DFT results

Ti3VIr2 (Pmmm) by r²SCAN => nearest neighbours (Ti–Ir) 2.67 Å, nearest neighbours (Ti–V) 2.69 Å
chromium zinc carbide (Cr2ZnC) (P6_3/mmc) by r²SCAN => nearest neighbours (Cr–C) 1.98 Å, nearest neighbours (Cr–Zn) 2.69 Å
Cl2H2Th (R-3m) by r2SCAN+rVV10 => nearest neighbours (Th–H) 2.25 Å, nearest neighbours (H–Cl) 2.53 Å
Mn-Co compound MnCo (Cm) by r²SCAN => nearest neighbours (Co–Co) 2.43 Å, nearest neighbours (Mn–Co) 2.48 Å
magnesium zirconium nitride (MgZr2N) (R3m) by r²SCAN => nearest neighbours (Zr–N) 2.25 Å, nearest neighbours (Mg–Zr) 3.25 Å
cesium yttrium plutonium bromide (CsYPuBr6) (P-31c) by r2SCAN+rVV10 => nearest neighbours (Y–Br) 2.81 Å, nearest neighbours (Pu–Br) 2.99 Å, nearest neighbours (Cs–Br) 3.54 Å
Cs2HfS2Se (Cmcm) by r2SCAN+rVV10 => nearest neighbours (Hf–Se) 2.48 Å, nearest neighbours (Hf–S) 2.50 Å, nearest neighbours (Cs–S) 3.49 Å
scandium hafnium titanium arsenide (ScHfTi2As2) (I4mm) by r²SCAN => nearest neighbours (Ti–Ti) 2.67 Å, nearest neighbours (Ti–As) 2.71 Å, nearest neighbours (Hf–As) 2.75 Å, nearest neighbours (Sc–As) 2.76 Å
BiCoO6RuSr (Pc) by r2SCAN+U => nearest neighbours (Ru–O) 1.92 Å, nearest neighbours (Co–O) 2.05 Å, nearest neighbours (Bi–O) 2.27 Å, nearest neighbours (Sr–O) 2.49 Å
lanthanum germanide (La7Ge3) (P6_3mc) by r²SCAN => nearest neighbours (La–Ge) 3.11 Å
zinc tin fluoride (ZnSnF6) (Fm-3m) by r²SCAN => nearest neighbours (Sn–F) 1.97 Å, nearest neighbours (Zn–F) 2.01 Å
praseodymium rhodium boride (PrRh3B2) (P6/mmm) by r²SCAN => nearest neighbours (Rh–B) 2.22 Å, nearest neighbours (Pr–Pr) 3.12 Å
MoZn3 (Cmmm) by r²SCAN => nearest neighbours (Mo–Zn) 2.67 Å, nearest neighbours (Zn–Zn) 2.67 Å
La-Y-Bi compound La5YBi6 (C2/m) by r2SCAN+rVV10 => nearest neighbours (Y–Bi) 3.22 Å, nearest neighbours (La–Bi) 3.29 Å
Ga2O(PO4) (P-1) by r²SCAN => nearest neighbours (P–O) 1.51 Å, nearest neighbours (Ga–O) 1.86 Å
Cs2Cu2HgCl6 (C2/m) by r2SCAN+rVV10 => nearest neighbours (Cu–Cl) 2.21 Å, nearest neighbours (Hg–Cl) 2.66 Å, nearest neighbours (Cs–Cl) 3.53 Å